{"compound": "amorphous SiO2 with 4.1 OH per nm²", "system": "reaction Ru(tmm)(CO)3 → Ru(tmm)(CO)2* + CO (Ru(tmm)(CO)3 = tricarbonyl(trimethylenemethane)ruthenium) at a full inhibitor layer of butyl(dimethylamino)dimethylsilane (bound by SiMe2(nBu)(NMe2) + H* → SiC6H15* + C2H7N; 2.1 per nm²), less one molecule per cell,, 1.45 nm² cell, gas at 10 Pa", "method": "transition-state theory on rev-vdW-DF2//r2SCAN+rVV10", "remark": "not checked against measurements; one patch of a glass that a learned potential made; the slab has a lower form; with estimated vibrations", "log10 of the net rate per site in s⁻¹, ignoring competing reactions (150 °C)": -16.6, "log10 of the net rate per site in s⁻¹, ignoring competing reactions (250 °C)": -13.7, "log10 of the net rate per site in s⁻¹, ignoring competing reactions (350 °C)": -11.8}